Simulation summary

* alpha-quartz silicon dioxide [P3221, trigonal], Au substituting for Si, charge +1, spin 1, about C1 symmetry, nucleus: Au with 4 O at 1.87 to 1.89 Å, part of the defect and with the most spin: r²SCAN on HSE06 geometries (remark: transition-metal guests' couplings missed their lab check; the orbital term is left out, and may be large) A_iso(¹⁹⁷Au) -53.3 MHz, ¹⁹⁷Au anisotropic hyperfine coupling b (A∥ = a + 2b) 3.27 MHz